Computed values

Compound, Symmetry, Theory, Result
Pt2PdSn, P4/mmm, HSE06, computed band-gap energy 0.00 eV
AgPtF₅, C2/c, r²SCAN, volumetric mass density 6.25 g/cc